DFT results

Calculations on cubic MnTl$_{2}$Br$_{6}$ in Fm$\bar{3}$m with DFT (LDA) yield a largest atomic spin magnetic moment of 2.739 μ_B, a MAE (positive for easy axis) of 0.000 meV per atom, a magnetocrystalline anisotropy constant K (K > 0 for an easy axis) of 0.000 MJ/m³ and a local orbital moment on the most magnetic species of 0.060 μ_B.
With DFT-r2SCAN, we obtain for MgFeAlO4 in Imma a largest atomic spin magnetic moment of 4.059 μ_B.